crystal & symmetry & theory & energy of formation [eV/atom] \\
\hline
KAuIn3 & I4mm & DFT-r2SCAN & -0.30 \\
LaSe₂F & P1̄ & DFT-r2SCAN & -2.45 \\
TiCoNiPt & Pmmm & DFT-r2SCAN & -0.57 \\
TlInS₂ (thallium indium sulfide) & C2/c & r2SCAN+rVV10 & -0.68 \\